Computed values

ZrPtCu4 (F-43m) / r²SCAN / states at the Fermi level: 0.24 per eV per atom
TlInTiF6 (#8) / r2SCAN+U / volume: 16.4 Å³/atom